Relaxed structures from a DFT study of a free-standing (100) film of 6 cation layers cut from polar orthorhombic (Pca21) ZrO2; polar axis c, 1×2 cell, bare, doped with 1 Y for Zr and 1 interstitial H per 51 Å² cell

They can include metastable forms, forms that only their symmetry keeps from distorting, and reference structures, such as a clean host or a free molecule. Many lattices were held, and may come from another functional. Learned potentials proposed many of the starting structures, and made any amorphous part.

A film (1 H, 48 O, 1 Y and 23 Zr atoms), relaxed in r2SCAN+rVV10:
73
Lattice="5.0622 0 0 0 10.1693 0 0 0 30.4" pbc="T T F"
O 2.487 2.454 6.989
O 2.493 7.547 6.991
O 0 0.049 7.147
O 0.004 5.139 7.137
Zr 1.289 3.739 7.919
Zr 1.292 8.824 7.926
Zr 3.75 1.25 8.068
Zr 3.756 6.335 8.064
O 4.867 2.769 8.798
O 4.874 7.85 8.811
O 2.436 5.019 9
O 2.431 10.104 9.015
O 2.426 2.487 9.598
O 2.431 7.573 9.598
O 4.843 0.294 9.867
O 4.848 5.372 9.853
Zr 3.738 3.753 10.532
Zr 3.737 8.837 10.54
Zr 1.312 1.223 10.794
Zr 1.309 6.309 10.786
O 0.266 2.907 11.448
O 0.262 7.99 11.462
O 2.661 5.035 11.764
O 2.663 10.118 11.786
O 2.673 2.496 12.196
O 2.674 7.584 12.194
O 0.268 5.468 12.536
O 0.269 0.387 12.556
Zr 1.329 3.753 13.178
Zr 1.334 8.84 13.187
Zr 3.72 1.217 13.469
Zr 3.732 6.306 13.455
O 4.769 2.941 14.089
O 4.785 8.025 14.114
O 2.384 5.042 14.442
O 2.372 10.126 14.482
O 2.366 2.498 14.834
O 2.38 7.592 14.826
O 4.77 0.407 15.213
O 4.782 5.475 15.183
Zr 3.729 3.759 15.823
Zr 3.727 8.852 15.848
Zr 1.32 1.213 16.135
Zr 1.322 6.308 16.094
O 0.275 2.928 16.762
O 0.239 7.982 16.795
O 2.673 5.06 17.06
O 2.665 10.136 17.136
O 2.699 2.516 17.509
O 2.671 7.608 17.481
O 0.229 0.333 17.842
O 0.267 5.435 17.814
Zr 1.349 3.795 18.469
Zr 1.339 8.857 18.538
Zr 3.764 6.358 18.719
Zr 3.71 1.187 18.785
O 5.02 2.712 19.519
O 4.94 7.865 19.53
O 2.476 5.062 19.64
O 2.316 0.035 19.758
O 2.5 2.588 20.217
O 2.453 7.583 20.161
O 4.884 5.31 20.426
O 4.761 0.317 20.494
Zr 1.05 1.535 21.171
Zr 3.675 3.95 21.224
Zr 1.26 6.387 21.28
Y 3.747 8.867 21.357
O 4.989 2.769 22.225
O 2.487 5.13 22.288
O 0.244 7.679 22.309
O 2.258 0.315 22.454
H 2.178 0.376 23.411

A film (1 H, 48 O, 1 Y and 23 Zr atoms), relaxed in r2SCAN+rVV10:
73
Lattice="5.0622 0 0 0 10.1693 0 0 0 30.4" pbc="T T F"
O 2.49 2.463 6.983
O 2.492 7.552 6.985
O 0.004 0.06 7.141
O 0.005 5.147 7.136
Zr 1.291 3.747 7.915
Zr 1.292 8.831 7.919
Zr 3.752 1.258 8.062
Zr 3.755 6.342 8.061
O 4.867 2.779 8.793
O 4.871 7.861 8.799
O 2.435 5.026 9.001
O 2.434 10.111 9.008
O 2.428 2.493 9.591
O 2.43 7.578 9.594
O 4.845 0.302 9.861
O 4.846 5.385 9.855
Zr 3.74 3.757 10.529
Zr 3.74 8.843 10.532
Zr 1.317 1.228 10.789
Zr 1.313 6.314 10.787
O 0.272 2.915 11.442
O 0.269 8.001 11.449
O 2.664 5.037 11.77
O 2.668 10.121 11.779
O 2.68 2.499 12.188
O 2.675 7.584 12.192
O 0.272 5.479 12.543
O 0.277 0.396 12.552
Zr 1.335 3.757 13.174
Zr 1.333 8.84 13.181
Zr 3.727 1.221 13.462
Zr 3.727 6.306 13.46
O 4.772 2.952 14.086
O 4.772 8.037 14.093
O 2.378 5.041 14.458
O 2.375 10.127 14.472
O 2.373 2.501 14.818
O 2.374 7.586 14.83
O 4.769 0.412 15.213
O 4.774 5.495 15.198
Zr 3.73 3.76 15.826
Zr 3.727 8.849 15.836
Zr 1.336 1.215 16.113
Zr 1.319 6.306 16.117
O 0.285 2.933 16.747
O 0.264 8.02 16.766
O 2.678 5.053 17.087
O 2.677 10.132 17.123
O 2.702 2.5 17.481
O 2.671 7.606 17.507
O 0.253 5.427 17.827
O 0.276 0.393 17.853
Zr 1.33 3.733 18.487
Zr 1.35 8.908 18.513
Zr 3.73 6.291 18.711
Zr 3.736 1.232 18.804
O 4.889 2.827 19.503
O 4.926 7.87 19.455
O 2.352 5.103 19.653
O 2.462 10.111 19.762
O 2.423 2.563 20.169
O 2.48 7.577 20.24
O 4.862 0.212 20.459
O 4.782 5.379 20.48
Zr 3.87 8.811 21.117
Zr 3.656 3.867 21.198
Zr 1.26 6.321 21.281
Y 1.188 1.382 21.473
O 0.073 7.733 22.19
O 4.738 2.694 22.297
O 2.352 5.035 22.286
O 2.586 9.929 22.481
H 2.569 9.712 23.417

A film (1 H, 48 O, 1 Y and 23 Zr atoms), relaxed in r2SCAN+rVV10:
73
Lattice="5.0622 0 0 0 10.1693 0 0 0 30.2" pbc="T T F"
O 5.055 0.086 7.006
O 2.522 2.624 7.003
O 5.054 5.168 6.999
O 2.525 7.714 7.001
Zr 3.789 1.356 7.948
Zr 1.257 3.898 7.943
Zr 3.79 6.441 7.942
Zr 1.26 8.983 7.947
O 2.525 0.084 8.891
O 5.053 2.629 8.886
O 2.522 5.17 8.879
O 5.057 7.711 8.882
O 5.057 0.084 9.623
O 2.523 2.627 9.618
O 5.054 5.169 9.614
O 2.526 7.711 9.617
Zr 1.263 1.354 10.597
Zr 3.794 3.894 10.591
Zr 1.261 6.438 10.588
Zr 3.791 8.981 10.595
O 2.525 0.081 11.601
O 5.056 2.623 11.595
O 2.525 5.164 11.586
O 5.058 7.709 11.589
O 5.055 0.081 12.218
O 2.525 2.621 12.211
O 5.057 5.165 12.205
O 2.525 7.708 12.21
Zr 3.788 1.351 13.224
Zr 1.263 3.898 13.217
Zr 3.794 6.436 13.215
Zr 1.26 8.976 13.221
O 5.059 2.622 14.239
O 2.533 5.163 14.226
O 5.052 7.711 14.229
O 2.516 0.086 14.251
O 5.046 0.084 14.829
O 2.528 2.623 14.816
O 0.003 5.165 14.811
O 2.519 7.713 14.819
Zr 1.26 1.353 15.833
Zr 3.804 3.892 15.829
Zr 1.255 6.443 15.84
Zr 3.779 8.98 15.845
O 2.547 5.176 16.832
O 5.018 7.686 16.83
O 2.505 0.078 16.887
O 0.016 2.631 16.86
O 2.543 2.62 17.429
O 0.002 5.158 17.442
O 5.045 0.089 17.456
O 2.495 7.718 17.453
Zr 1.264 3.855 18.447
Zr 3.782 6.426 18.411
Zr 3.786 1.361 18.493
Zr 1.294 9.052 18.477
O 2.432 5.239 19.404
O 5.047 7.734 19.407
O 2.598 0.061 19.52
O 5.02 2.658 19.476
O 0.05 0.052 20.107
O 2.489 2.703 20.066
O 4.971 5.231 20.125
O 2.53 7.705 20.134
Zr 1.266 6.409 21.037
Zr 3.938 8.864 20.965
Zr 3.711 3.955 21.07
Y 1.164 1.49 21.215
O 2.424 5.181 22.065
O 0.06 7.716 22.053
O 4.773 2.769 22.18
O 2.73 10.121 22.245
H 2.813 10.052 23.201

A film (1 H, 48 O, 1 Y and 23 Zr atoms), relaxed in r2SCAN+rVV10:
73
Lattice="5.0622 0 0 0 10.1693 0 0 0 30.2" pbc="T T F"
O 2.514 2.489 6.982
O 2.515 7.578 6.981
O 0.027 0.087 7.137
O 0.028 5.172 7.133
Zr 1.315 3.773 7.913
Zr 1.316 8.858 7.915
Zr 3.778 1.284 8.061
Zr 3.778 6.369 8.058
O 4.891 2.806 8.793
O 4.893 7.889 8.795
O 2.458 5.052 8.997
O 2.457 10.137 9.005
O 2.452 2.52 9.593
O 2.45 7.605 9.589
O 4.868 0.329 9.859
O 4.866 5.412 9.854
Zr 3.761 3.786 10.529
Zr 3.757 8.872 10.529
Zr 1.338 1.257 10.789
Zr 1.332 6.344 10.784
O 0.293 2.945 11.442
O 0.285 8.028 11.446
O 2.681 5.064 11.767
O 2.686 10.147 11.778
O 2.7 2.524 12.196
O 2.69 7.612 12.186
O 0.295 0.427 12.549
O 0.29 5.505 12.546
Zr 1.351 3.783 13.173
Zr 1.349 8.871 13.18
Zr 3.752 1.246 13.473
Zr 3.744 6.337 13.452
O 4.79 2.981 14.088
O 4.78 8.067 14.079
O 2.395 5.073 14.453
O 2.399 10.155 14.472
O 2.39 2.535 14.832
O 2.376 7.613 14.813
O 4.808 0.427 15.213
O 4.779 5.534 15.215
Zr 3.732 3.811 15.819
Zr 3.744 8.853 15.838
Zr 1.366 1.231 16.115
Zr 1.349 6.346 16.117
O 0.277 2.987 16.757
O 0.274 8.026 16.757
O 2.76 0.017 17.112
O 2.64 5.035 17.101
O 2.676 2.539 17.52
O 2.761 7.561 17.47
O 0.338 0.557 17.868
O 0.265 5.472 17.873
Zr 1.286 3.779 18.479
Y 1.351 8.904 18.581
Zr 3.79 1.294 18.71
Zr 3.751 6.339 18.748
O 4.803 2.901 19.509
O 4.896 7.762 19.649
O 2.438 5.05 19.708
O 2.654 0.032 19.843
O 2.351 2.544 20.295
O 2.486 7.59 20.395
O 0.032 0.11 20.533
O 4.862 5.302 20.562
Zr 3.61 3.912 21.156
Zr 1.523 1.037 21.346
Zr 3.886 8.819 21.27
Zr 1.24 6.366 21.376
O 5.013 2.535 22.256
O 2.419 5.015 22.333
O 0.067 7.676 22.344
O 2.658 10.061 22.429
H 4.989 2.585 23.219

A film (1 H, 48 O, 1 Y and 23 Zr atoms), relaxed in r2SCAN+rVV10:
73
Lattice="5.0622 0 0 0 10.1693 0 0 0 30.1" pbc="T T F"
O 5.038 0.083 6.992
O 2.509 2.631 6.989
O 5.04 5.175 7.002
O 2.507 7.712 7.005
Zr 3.774 1.358 7.932
Zr 1.246 3.899 7.937
Zr 3.775 6.442 7.946
Zr 1.239 8.985 7.941
O 2.504 0.091 8.874
O 5.039 2.629 8.871
O 2.508 5.171 8.883
O 5.035 7.717 8.888
O 5.034 0.09 9.605
O 2.505 2.633 9.602
O 5.036 5.175 9.62
O 2.502 7.718 9.625
Zr 1.237 1.364 10.579
Zr 3.76 3.908 10.587
Zr 1.235 6.448 10.598
Zr 3.774 8.991 10.59
O 2.502 0.091 11.584
O 5.031 2.635 11.581
O 2.498 5.176 11.592
O 5.033 7.719 11.6
O 5.034 0.093 12.191
O 2.497 2.634 12.186
O 5.027 5.179 12.22
O 2.502 7.718 12.225
Zr 3.765 1.364 13.203
Zr 1.233 3.895 13.209
Zr 3.768 6.448 13.233
Zr 1.233 8.997 13.214
O 2.503 0.092 14.229
O 5.018 2.643 14.226
O 2.489 5.176 14.233
O 5.034 7.729 14.247
O 5.028 0.104 14.782
O 2.492 2.63 14.774
O 5.018 5.185 14.84
O 2.503 7.721 14.848
Zr 1.24 1.359 15.83
Zr 3.73 3.895 15.826
Zr 1.234 6.447 15.832
Zr 3.794 9.009 15.835
O 2.51 0.082 16.841
O 5.029 2.652 16.843
O 2.498 5.204 16.846
O 5.006 7.674 16.878
O 0.025 0.03 17.366
O 2.45 2.689 17.356
O 4.997 5.174 17.5
O 2.507 7.714 17.508
Zr 1.229 3.892 18.37
Zr 1.211 8.978 18.403
Y 3.776 1.375 18.472
Zr 3.793 6.478 18.512
O 2.383 5.214 19.449
O 0.046 7.729 19.503
O 0.078 2.745 19.581
O 2.437 10.129 19.563
O 4.984 0.154 20.23
O 2.575 2.59 20.225
O 4.888 5.278 20.26
O 2.635 7.612 20.27
Zr 1.356 6.296 21.032
Zr 1.203 1.421 21.12
Zr 3.838 3.822 21.148
Zr 3.608 9.158 21.061
O 2.477 5.072 22.099
O 2.446 0.137 22.164
O 5.047 2.614 22.189
O 0.043 7.781 22.156
H 0.137 7.866 23.111

A film (1 H, 48 O, 1 Y and 23 Zr atoms), relaxed in r2SCAN+rVV10:
73
Lattice="5.0622 0 0 0 10.1693 0 0 0 29.5" pbc="T T F"
O 2.381 2.177 6.997
O 0.067 5.099 7.119
O 2.586 7.512 7.09
O 5.01 10.011 7.307
Zr 1.242 3.57 7.861
Zr 3.701 1.105 8.145
Zr 3.822 6.216 8.115
Zr 1.319 8.678 8.056
O 4.693 2.733 8.709
O 2.534 4.808 8.789
O 4.987 7.671 9.059
O 2.362 9.994 9.207
O 2.192 2.414 9.596
O 2.501 7.43 9.699
O 4.882 5.209 9.887
O 4.744 0.316 10.012
Zr 3.524 3.713 10.473
Zr 3.691 8.786 10.673
H 0.829 3.537 10.815
Zr 1.331 1.066 10.931
Zr 1.119 6.422 10.883
O 0.265 2.973 11.371
O 2.434 4.987 11.564
O 0.3 8.198 11.61
O 2.68 10.041 11.954
O 2.751 2.435 12.145
O 2.653 7.545 12.354
O 0.137 5.661 12.595
O 0.332 0.555 12.727
Y 1.353 3.868 13.332
Zr 1.395 8.905 13.383
Zr 3.72 1.32 13.636
Zr 3.791 6.464 13.728
O 4.641 3.034 14.204
O 4.794 8.176 14.283
O 2.381 0.047 14.647
O 2.475 5.197 14.667
O 2.36 2.559 15.019
O 2.401 7.723 15.04
O 4.777 0.512 15.394
O 4.893 5.539 15.361
Zr 3.743 3.834 15.972
Zr 3.763 8.979 16.061
Zr 1.339 1.305 16.306
Zr 1.397 6.377 16.319
O 0.287 3.028 16.918
O 0.294 8.092 16.935
O 2.671 0.046 17.303
O 2.739 5.124 17.294
O 2.675 2.573 17.71
O 2.694 7.667 17.728
O 0.252 0.429 18.029
O 0.322 5.555 18.04
Zr 1.336 3.856 18.691
Zr 1.327 8.933 18.702
Zr 3.748 1.3 18.96
Zr 3.772 6.373 18.953
O 4.876 2.915 19.62
O 4.871 8 19.637
O 2.44 0.029 19.895
O 2.462 5.106 19.891
O 2.465 2.555 20.487
O 2.462 7.641 20.488
O 4.886 0.312 20.69
O 4.902 5.391 20.682
Zr 3.78 3.877 21.423
Zr 3.778 8.957 21.429
Zr 1.314 1.277 21.568
Zr 1.317 6.365 21.57
O 0.032 2.68 22.345
O 0.028 7.76 22.352
O 2.521 5.085 22.5
O 2.512 10.164 22.503

A film (1 H, 48 O, 1 Y and 23 Zr atoms), relaxed in r2SCAN+rVV10:
73
Lattice="5.0622 0 0 0 10.1693 0 0 0 29.4" pbc="T T F"
O 2.524 2.428 6.98
O 2.512 7.53 7.005
O 0.045 5.134 7.145
O 0.035 0.042 7.175
Zr 1.331 3.719 7.907
Zr 1.313 8.8 7.948
Zr 3.769 1.231 8.083
Zr 3.788 6.323 8.073
O 4.898 2.761 8.791
O 4.862 7.87 8.826
O 2.49 4.978 8.983
O 2.452 10.078 9.041
O 2.462 2.458 9.585
O 2.423 7.547 9.616
O 4.849 0.303 9.911
O 4.876 5.392 9.854
Zr 3.788 3.74 10.489
Zr 3.723 8.824 10.556
Zr 1.318 1.234 10.814
Zr 1.308 6.311 10.845
O 0.396 2.989 11.412
O 0.241 7.993 11.491
O 2.697 5.026 11.759
O 2.678 10.123 11.839
O 2.86 2.524 12.169
O 2.648 7.591 12.214
O 0.308 0.464 12.597
O 0.282 5.48 12.584
Zr 1.509 3.793 13.153
Zr 1.318 8.851 13.223
H 4.18 3.459 13.276
Zr 3.666 1.106 13.528
Zr 3.77 6.392 13.528
O 4.732 3.068 13.972
O 4.691 8.216 14.101
O 2.399 5.098 14.44
O 2.326 10.093 14.549
O 2.286 2.466 14.72
O 2.344 7.614 14.884
O 4.774 5.718 15.229
O 4.702 0.556 15.278
Zr 3.671 8.895 15.935
Y 3.69 3.86 15.979
Zr 1.327 1.281 16.207
Zr 1.288 6.396 16.226
O 0.418 2.998 16.769
O 0.266 8.132 16.801
O 2.671 0.018 17.189
O 2.548 5.169 17.266
O 2.672 2.523 17.645
O 2.647 7.675 17.606
O 0.253 0.44 17.927
O 0.13 5.462 17.896
Zr 1.275 3.816 18.568
Zr 1.27 8.929 18.606
Zr 3.717 1.253 18.875
Zr 3.66 6.331 18.87
O 4.816 2.89 19.514
O 4.813 7.963 19.499
O 2.362 5.06 19.825
O 2.413 10.145 19.803
O 2.422 2.496 20.408
O 2.407 7.591 20.395
O 4.868 0.253 20.581
O 4.813 5.37 20.592
Zr 3.725 3.83 21.331
Zr 3.736 8.908 21.322
Zr 1.277 1.226 21.486
Zr 1.265 6.301 21.474
O 5.044 2.629 22.244
O 5.049 7.719 22.242
O 2.462 5.027 22.42
O 2.486 10.116 22.411

A film (1 H, 48 O, 1 Y and 23 Zr atoms), relaxed in r2SCAN+rVV10:
73
Lattice="5.0622 0 0 0 10.1693 0 0 0 29.5" pbc="T T F"
O 2.535 2.457 7.02
O 2.525 7.535 7.043
O 0.048 0.069 7.198
O 0.045 5.147 7.21
Zr 1.334 3.728 7.963
Zr 1.323 8.821 7.965
Zr 3.786 1.257 8.116
Zr 3.79 6.338 8.128
O 4.89 2.795 8.862
O 4.884 7.881 8.86
O 2.479 5.001 9.043
O 2.485 10.087 9.028
O 2.443 2.479 9.624
O 2.429 7.569 9.659
O 4.875 0.321 9.933
O 4.859 5.425 9.943
Zr 3.742 3.77 10.547
Zr 3.736 8.857 10.57
Zr 1.311 1.263 10.879
Zr 1.299 6.368 10.89
O 0.305 2.998 11.522
O 0.237 8.025 11.549
O 2.687 5.095 11.837
O 2.694 10.123 11.802
O 2.756 2.625 12.202
O 2.658 7.623 12.287
O 0.437 0.467 12.645
O 0.295 5.552 12.679
Zr 1.457 3.854 13.196
H 4.117 3.475 13.348
Zr 1.319 8.893 13.269
Y 3.671 1.136 13.559
Zr 3.746 6.42 13.578
O 4.682 3.214 14.098
O 4.726 8.176 14.203
O 2.409 5.1 14.532
O 2.238 10.088 14.717
O 2.273 2.592 14.913
O 2.369 7.596 14.958
O 4.703 0.5 15.441
O 4.72 5.622 15.369
Zr 3.621 3.866 15.993
Zr 3.655 8.919 15.994
Zr 1.303 1.257 16.25
Zr 1.263 6.414 16.255
O 0.218 3.044 16.791
O 0.248 8.131 16.895
O 2.594 5.129 17.226
O 2.662 0.033 17.306
O 2.611 2.579 17.632
O 2.621 7.663 17.674
O 0.266 0.497 18.044
O 0.194 5.541 17.995
Zr 1.238 3.846 18.612
Zr 1.267 8.944 18.674
Zr 3.677 1.285 18.906
Zr 3.678 6.38 18.924
O 4.753 2.956 19.534
O 4.794 8.006 19.589
O 2.346 5.103 19.826
O 2.389 0.015 19.882
O 2.363 2.546 20.414
O 2.387 7.636 20.449
O 4.821 0.313 20.654
O 4.782 5.414 20.653
Zr 3.682 3.87 21.356
Zr 3.702 8.961 21.392
Zr 1.249 1.269 21.532
Zr 1.226 6.359 21.52
O 5.005 2.68 22.271
O 5.022 7.767 22.311
O 2.419 5.067 22.443
O 2.449 10.167 22.48

A film (1 H, 48 O, 1 Y and 23 Zr atoms), relaxed in r2SCAN+rVV10:
73
Lattice="5.0622 0 0 0 10.1693 0 0 0 29.6" pbc="T T F"
O 4.914 0.984 7.011
O 4.953 6.075 7.027
O 2.351 3.355 7.181
O 2.401 8.484 7.211
Zr 1.12 4.806 7.94
Zr 1.122 9.924 7.926
Zr 3.665 2.163 8.115
Zr 3.696 7.26 8.122
O 4.906 3.582 8.8
O 4.99 8.647 8.814
O 2.563 5.752 9.036
O 2.554 0.658 9.072
O 0.03 0.958 9.634
O 0.041 6.001 9.657
O 2.627 3.114 9.905
O 2.742 8.149 9.957
Zr 3.927 4.567 10.547
Zr 4.002 9.667 10.571
Zr 1.447 1.805 10.903
Zr 1.433 6.933 10.857
O 0.052 3.262 11.521
O 0.165 8.369 11.501
O 2.56 0.27 11.832
O 2.489 5.402 11.832
O 0.089 0.592 12.243
O 4.995 5.748 12.277
O 2.287 2.781 12.613
O 2.341 7.79 12.696
Zr 1.06 4.267 13.157
Zr 1.104 9.309 13.268
Y 3.679 1.46 13.572
Zr 3.594 6.517 13.6
O 4.836 8.067 14.16
O 5.034 3.036 14.338
O 2.52 4.957 14.586
O 2.47 10.062 14.717
O 5.047 5.484 15.03
O 5.053 0.263 15.064
H 1.789 2.923 15.134
O 2.709 7.387 15.399
O 2.569 2.436 15.458
Zr 3.968 8.902 15.944
Zr 4.075 3.933 15.992
Zr 1.478 6.133 16.329
Zr 1.412 0.889 16.408
O 0.148 2.522 16.914
O 0.201 7.656 16.898
O 2.553 4.593 17.291
O 2.567 9.629 17.355
O 0.01 4.961 17.718
O 0.022 10.049 17.767
O 2.334 1.886 18.12
O 2.344 6.994 18.124
Zr 1.06 3.387 18.68
Zr 1.061 8.47 18.717
Zr 3.6 0.629 19.049
Zr 3.594 5.706 19.023
O 4.863 2.149 19.639
O 4.846 7.228 19.631
O 2.466 4.255 19.932
O 2.46 9.352 19.968
O 5.005 4.566 20.511
O 5.003 9.643 20.544
O 2.64 1.617 20.81
O 2.622 6.705 20.79
Zr 3.897 3.043 21.461
Zr 3.882 8.121 21.468
Zr 1.394 0.375 21.673
Zr 1.386 5.46 21.655
O 0.148 1.846 22.383
O 0.135 6.916 22.379
O 2.645 4.218 22.566
O 2.639 9.291 22.589
